Computed values

tetragonal CaYRhPd [P4mm] by DFT-r2SCAN (remark: metallic, and in good metals electrons carry most of the heat) => K/μ 2.49, longitudinal wave velocity 4.21 km s⁻¹, transverse elastic wave velocity vt 2.15 km s⁻¹, mean sound velocity vm 2.41 km s⁻¹, Debye temperature (ΘD) 261 K, minimum phonon thermal conductivity 0.63 W m⁻¹ K⁻¹
AgAu6Bi [P4/mmm] by DFT-r2SCAN (remark: metallic, and in good metals electrons carry most of the heat) => K/μ 11.6, longitudinal wave velocity 2.87 km s⁻¹, transverse elastic wave velocity vt 0.80 km s⁻¹, mean sound velocity vm 0.91 km s⁻¹, Debye temperature (ΘD) 101 K, minimum phonon thermal conductivity 0.35 W m⁻¹ K⁻¹
trigonal InSnAsSe [P3m1] by r2SCAN+rVV10 => K/μ 1.65, longitudinal wave velocity 3.15 km s⁻¹, transverse elastic wave velocity vt 1.82 km s⁻¹, mean sound velocity vm 2.02 km s⁻¹, Debye temperature (ΘD) 196 K, minimum phonon thermal conductivity 0.40 W m⁻¹ K⁻¹
orthorhombic Mo₃Ir₅ [Amm2] by DFT-r2SCAN (remark: metallic, and in good metals electrons carry most of the heat) => K/μ 1.72, longitudinal wave velocity 5.89 km s⁻¹, transverse elastic wave velocity vt 3.37 km s⁻¹, mean sound velocity vm 3.74 km s⁻¹, Debye temperature (ΘD) 456 K, minimum phonon thermal conductivity 1.2 W m⁻¹ K⁻¹
hexagonal Hf₃Ni₂Au₃ [P6̄2m] by DFT-r2SCAN (remark: metallic, and in good metals electrons carry most of the heat) => K/μ 2.64, longitudinal wave velocity 4.05 km s⁻¹, transverse elastic wave velocity vt 2.03 km s⁻¹, mean sound velocity vm 2.28 km s⁻¹, Debye temperature (ΘD) 264 K, minimum phonon thermal conductivity 0.68 W m⁻¹ K⁻¹
tetragonal ZnGa₃Sb₄ [I4̄2m] by r2SCAN+rVV10 (remark: metallic, and in good metals electrons carry most of the heat) => K/μ 2.51, longitudinal wave velocity 3.86 km s⁻¹, transverse elastic wave velocity vt 1.97 km s⁻¹, mean sound velocity vm 2.20 km s⁻¹, Debye temperature (ΘD) 216 K, minimum phonon thermal conductivity 0.47 W m⁻¹ K⁻¹
tetragonal HfCoBC [P4/nmm] by DFT-r2SCAN (remark: metallic, and in good metals electrons carry most of the heat) => K/μ 1.84, longitudinal wave velocity 6.44 km s⁻¹, transverse elastic wave velocity vt 3.61 km s⁻¹, mean sound velocity vm 4.02 km s⁻¹, Debye temperature (ΘD) 550 K, minimum phonon thermal conductivity 1.6 W m⁻¹ K⁻¹
rhombohedral RaPbF₆ [R3̄] by DFT-r2SCAN => K/μ 1.75, longitudinal wave velocity 3.08 km s⁻¹, transverse elastic wave velocity vt 1.76 km s⁻¹, mean sound velocity vm 1.95 km s⁻¹, Debye temperature (ΘD) 231 K, minimum phonon thermal conductivity 0.58 W m⁻¹ K⁻¹
orthorhombic LaYPdAg [Amm2] by DFT-r2SCAN (remark: metallic, and in good metals electrons carry most of the heat) => K/μ 3.41, longitudinal wave velocity 3.62 km s⁻¹, transverse elastic wave velocity vt 1.66 km s⁻¹, mean sound velocity vm 1.87 km s⁻¹, Debye temperature (ΘD) 190 K, minimum phonon thermal conductivity 0.45 W m⁻¹ K⁻¹
ZnInGaSe3S [P1] by r2SCAN+rVV10 => K/μ 1.84, longitudinal wave velocity 3.85 km s⁻¹, transverse elastic wave velocity vt 2.16 km s⁻¹, mean sound velocity vm 2.41 km s⁻¹, Debye temperature (ΘD) 246 K, minimum phonon thermal conductivity 0.54 W m⁻¹ K⁻¹
CaSeO4 [Cmce] by DFT-r2SCAN => K/μ 2.22, longitudinal wave velocity 5.45 km s⁻¹, transverse elastic wave velocity vt 2.89 km s⁻¹, mean sound velocity vm 3.23 km s⁻¹, Debye temperature (ΘD) 401 K, minimum phonon thermal conductivity 1.1 W m⁻¹ K⁻¹
CaYAl6 [Pmm2] by DFT-r2SCAN (remark: metallic, and in good metals electrons carry most of the heat) => K/μ 1.66, longitudinal wave velocity 6.25 km s⁻¹, transverse elastic wave velocity vt 3.61 km s⁻¹, mean sound velocity vm 4.01 km s⁻¹, Debye temperature (ΘD) 438 K, minimum phonon thermal conductivity 1.0 W m⁻¹ K⁻¹
monoclinic SrLaPt₂ [P2₁/m] by DFT-r2SCAN (remark: metallic, and in good metals electrons carry most of the heat) => K/μ 2.67, longitudinal wave velocity 3.25 km s⁻¹, transverse elastic wave velocity vt 1.62 km s⁻¹, mean sound velocity vm 1.82 km s⁻¹, Debye temperature (ΘD) 183 K, minimum phonon thermal conductivity 0.41 W m⁻¹ K⁻¹
SrYMnS4 [P-1] by DFT-r2SCAN => K/μ 1.61, longitudinal wave velocity 4.64 km s⁻¹, transverse elastic wave velocity vt 2.71 km s⁻¹, mean sound velocity vm 3.00 km s⁻¹, Debye temperature (ΘD) 313 K, minimum phonon thermal conductivity 0.68 W m⁻¹ K⁻¹
Ni3Te2Se4 [C2/m] by DFT-r2SCAN (remark: metallic, and in good metals electrons carry most of the heat) => K/μ 1.76, longitudinal wave velocity 4.27 km s⁻¹, transverse elastic wave velocity vt 2.43 km s⁻¹, mean sound velocity vm 2.70 km s⁻¹, Debye temperature (ΘD) 298 K, minimum phonon thermal conductivity 0.70 W m⁻¹ K⁻¹
NiPd3S4 [P42/m] by DFT-r2SCAN => K/μ 3.40, longitudinal wave velocity 5.28 km s⁻¹, transverse elastic wave velocity vt 2.43 km s⁻¹, mean sound velocity vm 2.73 km s⁻¹, Debye temperature (ΘD) 318 K, minimum phonon thermal conductivity 0.86 W m⁻¹ K⁻¹
orthorhombic Fe₅Ga₃ [Cmmm] by DFT-r2SCAN (remark: metallic, and in good metals electrons carry most of the heat) => K/μ 2.87, longitudinal wave velocity 5.14 km s⁻¹, transverse elastic wave velocity vt 2.51 km s⁻¹, mean sound velocity vm 2.82 km s⁻¹, Debye temperature (ΘD) 359 K, minimum phonon thermal conductivity 1.0 W m⁻¹ K⁻¹
orthorhombic Y₂RuIrGe₂ [Pmc2₁] by DFT-r2SCAN (remark: metallic, and in good metals electrons carry most of the heat) => K/μ 2.21, longitudinal wave velocity 4.91 km s⁻¹, transverse elastic wave velocity vt 2.61 km s⁻¹, mean sound velocity vm 2.91 km s⁻¹, Debye temperature (ΘD) 327 K, minimum phonon thermal conductivity 0.80 W m⁻¹ K⁻¹
monoclinic TbMoO₄Cl [C2/m] by DFT-r2SCAN => K/μ 3.47, longitudinal wave velocity 4.78 km s⁻¹, transverse elastic wave velocity vt 2.18 km s⁻¹, mean sound velocity vm 2.46 km s⁻¹, Debye temperature (ΘD) 283 K, minimum phonon thermal conductivity 0.76 W m⁻¹ K⁻¹
SnS2 [I-42d] by r2SCAN+rVV10 => K/μ 1.73, longitudinal wave velocity 3.02 km s⁻¹, transverse elastic wave velocity vt 1.72 km s⁻¹, mean sound velocity vm 1.92 km s⁻¹, Debye temperature (ΘD) 190 K, minimum phonon thermal conductivity 0.40 W m⁻¹ K⁻¹
orthorhombic CaCu₂In₃ [Cmcm] by DFT-r2SCAN (remark: metallic, and in good metals electrons carry most of the heat) => K/μ 2.36, longitudinal wave velocity 3.68 km s⁻¹, transverse elastic wave velocity vt 1.92 km s⁻¹, mean sound velocity vm 2.15 km s⁻¹, Debye temperature (ΘD) 230 K, minimum phonon thermal conductivity 0.54 W m⁻¹ K⁻¹
orthorhombic Ba₃Pt₄Sb₄ [Immm] by r2SCAN+rVV10 (remark: metallic, and in good metals electrons carry most of the heat) => K/μ 2.72, longitudinal wave velocity 3.54 km s⁻¹, transverse elastic wave velocity vt 1.76 km s⁻¹, mean sound velocity vm 1.97 km s⁻¹, Debye temperature (ΘD) 196 K, minimum phonon thermal conductivity 0.44 W m⁻¹ K⁻¹
C4H10AuO2PSe2 [Iba2] by r2SCAN+rVV10 => K/μ 1.86, longitudinal wave velocity 2.56 km s⁻¹, transverse elastic wave velocity vt 1.43 km s⁻¹, mean sound velocity vm 1.60 km s⁻¹, Debye temperature (ΘD) 209 K, minimum phonon thermal conductivity 0.59 W m⁻¹ K⁻¹
hexagonal ZrNi₂Zn [P6₃/mmc] by DFT-r2SCAN (remark: metallic, and in good metals electrons carry most of the heat) => K/μ 2.79, longitudinal wave velocity 5.41 km s⁻¹, transverse elastic wave velocity vt 2.67 km s⁻¹, mean sound velocity vm 2.99 km s⁻¹, Debye temperature (ΘD) 367 K, minimum phonon thermal conductivity 1.0 W m⁻¹ K⁻¹
triclinic SrFe(CO₃)₂ [P1̄] by r2SCAN+U => K/μ 3.09, longitudinal wave velocity 5.90 km s⁻¹, transverse elastic wave velocity vt 2.81 km s⁻¹, mean sound velocity vm 3.16 km s⁻¹, Debye temperature (ΘD) 412 K, minimum phonon thermal conductivity 1.2 W m⁻¹ K⁻¹
triclinic Ta₂Nb₄W [P1̄] by DFT-r2SCAN (remark: metallic, and in good metals electrons carry most of the heat) => K/μ 4.30, longitudinal wave velocity 4.60 km s⁻¹, transverse elastic wave velocity vt 1.94 km s⁻¹, mean sound velocity vm 2.19 km s⁻¹, Debye temperature (ΘD) 250 K, minimum phonon thermal conductivity 0.69 W m⁻¹ K⁻¹
tetragonal Mg₂TaPt₉ [P4/mmm] by DFT-r2SCAN (remark: metallic, and in good metals electrons carry most of the heat) => K/μ 2.26, longitudinal wave velocity 4.47 km s⁻¹, transverse elastic wave velocity vt 2.36 km s⁻¹, mean sound velocity vm 2.64 km s⁻¹, Debye temperature (ΘD) 316 K, minimum phonon thermal conductivity 0.83 W m⁻¹ K⁻¹
tetragonal Zr₂Ge [I4/mmm] by DFT-r2SCAN (remark: metallic, and in good metals electrons carry most of the heat) => K/μ 1.96, longitudinal wave velocity 5.44 km s⁻¹, transverse elastic wave velocity vt 3.00 km s⁻¹, mean sound velocity vm 3.34 km s⁻¹, Debye temperature (ΘD) 366 K, minimum phonon thermal conductivity 0.86 W m⁻¹ K⁻¹
Sr2CdAsP [Cmc21] by r2SCAN+rVV10 => K/μ 1.60, longitudinal wave velocity 4.31 km s⁻¹, transverse elastic wave velocity vt 2.52 km s⁻¹, mean sound velocity vm 2.79 km s⁻¹, Debye temperature (ΘD) 275 K, minimum phonon thermal conductivity 0.57 W m⁻¹ K⁻¹
Hf2Ru5SiB2 [P4/mbm] by DFT-r2SCAN (remark: metallic, and in good metals electrons carry most of the heat) => K/μ 1.90, longitudinal wave velocity 6.26 km s⁻¹, transverse elastic wave velocity vt 3.48 km s⁻¹, mean sound velocity vm 3.88 km s⁻¹, Debye temperature (ΘD) 492 K, minimum phonon thermal conductivity 1.3 W m⁻¹ K⁻¹
tetragonal Ca₂MgIn₉ [P4/mmm] by DFT-r2SCAN (remark: metallic, and in good metals electrons carry most of the heat) => K/μ 2.48, longitudinal wave velocity 3.24 km s⁻¹, transverse elastic wave velocity vt 1.66 km s⁻¹, mean sound velocity vm 1.86 km s⁻¹, Debye temperature (ΘD) 188 K, minimum phonon thermal conductivity 0.42 W m⁻¹ K⁻¹
CaRu4Si2 [Cmmm] by DFT-r2SCAN (remark: metallic, and in good metals electrons carry most of the heat) => K/μ 1.47, longitudinal wave velocity 6.69 km s⁻¹, transverse elastic wave velocity vt 4.00 km s⁻¹, mean sound velocity vm 4.42 km s⁻¹, Debye temperature (ΘD) 527 K, minimum phonon thermal conductivity 1.3 W m⁻¹ K⁻¹